Calculated properties

* rutile SnO2 (P42/mnm), +1.5% uniaxial strain along [100], other dimensions held: HSE06 theoretical Eg (direct) 2.681 eV; vs measured: unstrained SnO2 (rutile, P42/mnm): band gap 3.6 eV (direct, low temperature)
* indium(II) chloride (#52): HSE06@PBE theoretical Eg (direct) 3.473 eV
* Cs2Al2SO3 (R-3m), +1.5% biaxial strain in the (0001) plane: HSE06@PBE theoretical Eg (direct) 4.538 eV
* ordered Mg0.5Zn0.5S0.5Se0.5 (#156), +1.6% uniaxial strain along [0001]: PBEsol+SOC theoretical Eg (direct) 1.645 eV
* titanium dioxide (#180): HSEsol theoretical Eg (direct) 5.024 eV; vs measured: TiO2 (anatase, I41/amd): smallest direct gap 3.5 eV
* rocksalt rubidium bromide (#225): GW (G0W0@PBE) theoretical Eg (direct) 6.830 eV; vs measured: band gap 7.7 eV (single crystal)
* Hf1 O9 Pb3 Ti2 (#65): PBEsol0 theoretical Eg (direct) 4.014 eV
* ordered Sn0.2Si0.8C (#156), +1.5% biaxial strain in the (11-20) plane: SCAN theoretical Eg (direct) 2.472 eV